Calculated properties

compound & case & theory & remark & result \\
\hline
aluminum vacancy near the Al2O3/Al0.25Ga0.75N(0001) interface & Al0.25Ga0.75N (0001) Ga-face against Al2O3, interface 1, 0.8 Å into Al0.25Ga0.75N, site bonded to 3 N + 1 O & HSE06 & one site in one model; the defect moves or rebonds away from this site & net spin moment of the cell at charge +4 1 Bohr magnetons; nearest N–N spacing across the vacancy for q = +4 1.09 angstrom; Hirshfeld spin on the main spin-bearing atom, N, q = +4 0.73 Bohr magnetons \\
O vacancy near the interface of nitrided SiO2 on 4H-SiC(11-20) & 2-coordinated site (all Si) in amorphous SiO2, 4.6 Å away from interface 1 & HSE06 & one site in one model & net spin moment of the cell at charge +2 0.00 Bohr magnetons; nearest Si–Si spacing across the vacancy for q = +2 5.29 angstrom \\
N_O near the a-Al2O3/a-InGaZnO4 interface & 3-coordinated site (all Al) in amorphous Al2O3, 5.2 Å away from interface 2 & HSE06 & one site in one model & net spin moment of the cell at charge 0 1 Bohr magnetons; shortest interatomic distance from the N atom to a bonded neighbour, Al, charge state 0 1.793 angstrom; IAO partial charge on N (charge state 0) -0.78 e; Hirshfeld spin on the main spin-bearing atom, N, q = 0 0.72 Bohr magnetons \\
arsenic dangling bond with two Ga neighbours and one Al neighbour plus an added Cl atom, near an Al2O3/GaAs(001) (As-terminated) interface & 1.0 Å from interface 2 on the GaAs side, bottom As-terminated GaAs(001) surface in contact with Al2O3 & HSE06 & one site in one model; the passivant also bonds to other atoms & net spin moment of the cell at charge 0 0.00 Bohr magnetons; shortest interatomic distance from the Cl atom to a bonded neighbour, As, charge state 0 2.270 angstrom; IAO partial charge on Cl (charge state 0) -0.11 e \\
adatom of Cl on the Se face of free-standing Janus 2H-WSSe monolayer & - & HSE06 & such sites, shapes and spins missed their lab check & net magnetic moment from spin at q = +1 0.0 Bohr magnetons; nearest-neighbour Cl–Se distance in charge state +1 2.16 angstrom; Cl height above the top atomic layer in charge state +1 1.98 angstrom; Cl Bader charge, charge state +1 -0.27 e; net magnetic moment from spin at q = 0 1 Bohr magnetons; nearest-neighbour Cl–Se distance in charge state 0 2.59 angstrom \\
one Cl atom on free-standing pristine graphene & at the transition state for passing through & r²SCAN+rVV10 & bonds of the sheet break open & total spin magnetic moment 1 Bohr magnetons \\
one Br atom on free-standing graphene with a Stone-Wales defect & TS geometry for crossing the membrane & RPBE-D3(0) on r²SCAN+rVV10 geometries & bonds of the sheet break open & total spin magnetic moment 1 Bohr magnetons \\
a Ge dangling bond (backed by two Si and one Ge) with B in place of the Ge near the interface of SiO2 on relaxed Si0.5Ge0.5(001) & 0.9 Å into the Si0.5Ge0.5 from interface 1 & HSE06 & one site in one model & net spin moment of the cell at charge -1 1 Bohr magnetons; shortest interatomic distance from the B atom to a bonded neighbour, Si, charge state -1 2.007 angstrom; IAO partial charge on B (charge state -1) -0.76 e; Hirshfeld spin on the main spin-bearing atom, B, q = -1 0.48 Bohr magnetons \\
interstitial H near the interface of HfO2/SiO2 on Si(110) & 1.2 Å into the Si from interface 1, the upper (110) face of Si against SiO2, bonded to 1 O at charge +1, bonded to 1 Si at charge -1 & HSE06 & one site in one model; its depth differs with its charge & net spin moment of the cell at charge +1 0.00 Bohr magnetons; shortest interatomic distance from the H atom to a bonded neighbour, O, charge state +1 0.968 angstrom; IAO partial charge on H (charge state +1) 0.44 e \\
one H2 molecule on free-standing pristine monolayer 1H-WS2 & TS geometry for crossing the membrane & rev-vdW-DF2 on r²SCAN+rVV10 geometries & the gas bonds to the opening on its way, and may stay there; the molecule splits and forms again on the way & total spin magnetic moment 2 Bohr magnetons \\
N_O near the a-HfO2/a-In3GaZn2O8 interface & 2.6 Å from interface 1 in a-In3GaZn2O8, coordinated by 3 In and 1 Zn & HSE06 & one site in one model & net spin moment of the cell at charge 0 1 Bohr magnetons; shortest interatomic distance from the N atom to a bonded neighbour, Zn, charge state 0 1.988 angstrom; IAO partial charge on N (charge state 0) -0.86 e; Hirshfeld spin on the main spin-bearing atom, N, q = 0 0.69 Bohr magnetons \\
interstitial O near the interface of nitrided SiO2 on Si(110) & 0.4 Å into the amorphous SiO2 from interface 2, bonded to 2 Si at charge 0 & HSE06 & one site in one model; the defect moves or rebonds away from this site & net spin moment of the cell at charge 0 0.00 Bohr magnetons; shortest interatomic distance from the O atom to a bonded neighbour, Si, charge state 0 1.613 angstrom; IAO partial charge on O (charge state 0) -0.92 e \\
one H atom on free-standing monolayer h-BN, four-atom hole around one B (that B and its three neighbours removed) & position: landing site & HSE06-D3(BJ) on r²SCAN+rVV10 geometries & bonds of the sheet break open & total spin magnetic moment 1 Bohr magnetons; calculated E_gap(Γ) for a sheet supercell of 68 atoms 2.70 eV \\
W on Hf's site beside a vacancy of S in free-standing monolayer 1T-HfS2 & - & HSE06 & such sites, shapes and spins missed their lab check & net magnetic moment from spin at q = 0 2 Bohr magnetons; nearest-neighbour W–S distance in charge state 0 2.35 angstrom; W Bader charge, charge state 0 1.30 e; net magnetic moment from spin at q = -1 1 Bohr magnetons; nearest-neighbour W–S distance in charge state -1 2.37 angstrom; W Bader charge, charge state -1 1.11 e \\
interstitial H near the interface of Al2O3 on Ge(001) & 0.3 Å into the Ge from interface 2, the lower (001) face of Ge against Al2O3, bonded to 1 O at charge +1, bonded to 1 O at charge -1 & HSE06 & one site in one model & net spin moment of the cell at charge +1 0.00 Bohr magnetons; shortest interatomic distance from the H atom to a bonded neighbour, O, charge state +1 0.965 angstrom; IAO partial charge on H (charge state +1) 0.41 e \\
V_O defect in the interface region of a-HfO2 on a-Al2O3 & 3-coordinated site (all Al) in amorphous Al2O3, 1.9 Å away from interface 1 & HSE06 & one site in one model & net spin moment of the cell at charge 0 0.00 Bohr magnetons; nearest Al–Al spacing across the vacancy for q = 0 2.60 angstrom \\